DFT results

Formula & Symmetry & System & Theory & Ionization potential [eV] \\
\hline
InAl2As2Sb & Imm2 & (010) surface, 4.2 Å film & r2SCAN+D3(BJ) & 4.91 \\